First-principles data

We ran r2SCAN on a (111)-oriented surface of triclinic Cs3(P2O2F10)(PF6) [No. 2] and found that its γ_surf is 0.13 J m-2. When the (211) surface of MgB2O4 [I-4] is calculated with r2SCAN (remark: may be polar), the γ_surf is 1.24 J m-2. When the (021) surface of Y3AlPo6 [Cmc21] is calculated with r2SCAN, the γ_surf is 0.34 J m-2. We ran r2SCAN on a cubic Fe3Pd(211) slab [No. 225] and found that its γ_surf is 2.16 J m-2. When a monoclinic SOF2(010) slab [No. 14] is calculated with r2SCAN+rVV10, the γ_surf is 0.15 J m-2. When a tetragonal La3CuN3(001) slab [No. 123] is calculated with r2SCAN, the γ_surf is 1.01 J m-2. We ran r2SCAN on a trigonal SrGe8O2(10-11) slab [No. 164] and found that its γ_surf is 1.02 J m-2. When the (111) surface of LiCaO [P4/nmm] is calculated with r2SCAN, the γ_surf is 0.66 J m-2. When a rhombohedral Ti2CoRu2IrAl2(11-20) slab [No. 160] (no spin) is calculated with r2SCAN, the γ_surf is 2.79 J m-2. We ran r2SCAN on the (221) surface of ZnH2 [P42/mnm] and found that its γ_surf is 0.26 J m-2. When the (100) surface of Tl2GaAlTe4 [I-42m] is calculated with r2SCAN+rVV10, the γ_surf is 0.31 J m-2. When a hexagonal SiB(21-30) slab [No. 194] is calculated with r2SCAN (remark: perhaps lowered by a distortion), the γ_surf is 0.13 J m-2. When a tetragonal Mn3Co4Ge(110) slab [No. 139] is calculated with r2SCAN, the γ_surf is 2.16 J m-2. When a tetragonal Sr4TiTa3O12(104) slab [No. 123] is calculated with r2SCAN, the γ_surf is 1.34 J m-2. We ran r2SCAN+rVV10 on a cubic HgTe2(100) slab [No. 205] and found that its γ_surf is 0.20 J m-2. When a monoclinic Cu2Hg3Ga2S2Cl6(11-2) slab [No. 15] is calculated with r2SCAN, the γ_surf is 0.14 J m-2. We ran r2SCAN on a (20-1)-oriented surface of monoclinic Mg4Ni6Ge2O12(AsO4) [No. 8] and found that its γ_surf is 1.08 J m-2. When a tetragonal KVCl6(100) slab [No. 82] is calculated with r2SCAN+rVV10, the γ_surf is 0.15 J m-2. We ran r2SCAN+rVV10 on a rhombohedral TlCu3In6GeSe13(10-11) slab [No. 146] (remark: perhaps lowered by a distortion) and found that its γ_surf is 0.51 J m-2. We ran r2SCAN on a trigonal Mn3Al5N8(10-10) slab [No. 156] and found that its γ_surf is 1.85 J m-2. When the (0001) surface of Zr2N [R-3m] is calculated with r2SCAN+rVV10, the γ_surf is 2.08 J m-2. We ran r2SCAN+rVV10 on a monoclinic RbSbS2(110) slab [No. 15] and found that its γ_surf is 0.23 J m-2. We ran r2SCAN on the (100) surface of Na2Ge3P3 [C2/m] and found that its γ_surf is 0.29 J m-2. We ran r2SCAN on the (0001) surface of CaAl4Ti5N10 [P3m1] and found that its γ_surf is 1.67 J m-2.